r2SCAN meta-GGA run on orthorhombic gallium (Ga) (space group Cmce, No. 64) finished: S11 at 0 K = 14.1 1/TPa, S22 at 0 K = 7.76 1/TPa, S33 at 0 K = 11.8 1/TPa, S12 at 0 K = -2.14 1/TPa, S13 at 0 K = -5.66 1/TPa, S23 at 0 K = -0.89 1/TPa
r2SCAN meta-GGA run on ε-Cu3Sn (space group Pmmn, No. 59) finished: S11 at 0 K = 8.26 1/TPa, S22 at 0 K = 8.63 1/TPa, S33 at 0 K = 11.5 1/TPa, S12 at 0 K = -2.25 1/TPa, S13 at 0 K = -4.28 1/TPa, S23 at 0 K = -3.50 1/TPa
r2SCAN meta-GGA run on tetragonal C2NTi6 (space group P42/mnm, No. 136) finished: (s11 + s12) at T = 0 K = 2.38 1/TPa, S13 at 0 K = -0.61 1/TPa, S33 at 0 K = 2.78 1/TPa
r2SCAN meta-GGA run on trigonal yttrium indium nitride (Y9In3N2) (space group P-3m1, No. 164) finished: (s11 + s12) at T = 0 K = 6.24 1/TPa, S13 at 0 K = -1.55 1/TPa, S33 at 0 K = 7.93 1/TPa
r2SCAN meta-GGA run on SiB3 (space group Imma) finished: S11 at 0 K = 3.47 1/TPa, S22 at 0 K = 2.72 1/TPa, S33 at 0 K = 2.87 1/TPa, S12 at 0 K = -0.35 1/TPa, S13 at 0 K = -0.55 1/TPa, S23 at 0 K = -0.46 1/TPa
r2SCAN meta-GGA run on tetragonal Al4BaO12Sb2 (space group I4/m, No. 87) finished: (s11 + s12) at T = 0 K = 3.21 1/TPa, S13 at 0 K = -0.77 1/TPa, S33 at 0 K = 3.01 1/TPa
r2SCAN+rVV10 run on tetragonal AsCuGa2Te2 (space group I-4m2, No. 119) finished: (s11 + s12) at T = 0 K = 11.2 1/TPa, S13 at 0 K = -5.81 1/TPa, S33 at 0 K = 16.9 1/TPa
r2SCAN meta-GGA run on rhombohedral indium tungsten oxide (In6WO12) (space group R-3, No. 148) finished: (s11 + s12) at T = 0 K = 3.79 1/TPa, S13 at 0 K = -1.68 1/TPa, S33 at 0 K = 5.01 1/TPa